First-principles data

Q: What does HSE06 ΔSCF on r²SCAN+rVV10 geometries give for an N atom (in C2H6N; bonded to 2 C, and to Ga of the surface) of reacted SiH(NMe2)3 (split into C4H13N2Si (on Ga and N) and C2H6N (on Ga)) on pristine GaN (10-10) facet (coverage 1.01 per nm²) (remark: not checked against measurements; other products may be lower)?
A: The N 1s binding energy shift with respect to N bound to 2 C and one Si in gaseous tris(dimethylamino)silane is -1.20 eV.

Task: estimate the HSE06 ΔSCF on r²SCAN+rVV10 geometries result for an N atom (bonded to 2 C and Hf; one of 3 alike) of intact adsorbed Hf(NEtMe)4 on (101)-oriented α-cristobalite SiO2 with 4.9 × 10¹⁴ surface F atoms/cm² (coverage 0.61 per nm²) (remark: not checked against measurements).
Answer: N 1s core-level shift relative to N bonded to 2 C and one Hf in gas-phase Hf(NEtMe)4 0.59 eV

Task: estimate the PBEsol ΔSCF on r²SCAN+rVV10 geometries result for an N atom (in C7H11HfN; bonded to 2 C and Hf, and to Hf of the surface) of the adsorbed product of the step O-H* + O-Hf(C5H5)(NMe2)2* → (O)2Hf(C5H5)(NMe2)* + HNMe2 (earlier: HfCp(NMe2)3 binds at O-H and loses NMe2 as HNMe2) on hydroxylated monoclinic HfO2(001), with 7.6 bridging OH per nm² (coverage 0.95 per nm²) (remark: not checked against measurements; the product may have lower forms).
Answer: N 1s CLS referenced to N bonded to 2 C and Hf in free CpHf(NMe2)3, average of 3 like atoms 0.03 eV

Q: What does HSE06 ΔSCF on r²SCAN+rVV10 geometries give for an N atom (in C16H41HfN4; bonded to H, 2 C and Hf; donating an H bond to O) of reacted Hf(NEt2)4 (turned into C16H41HfN4 (with H from the slab, on O)) on hydroxyl-covered monoclinic ZrO2(-111) with a bridging OH density of 4.5 × 10¹⁴ cm⁻² (coverage 0.56 per nm²) (remark: not checked against measurements; other products may be lower)?
A: The N 1s binding-energy shift relative to gas-phase Hf(NEt2)4 (N bonded to 2 C and Hf) is 1.48 eV.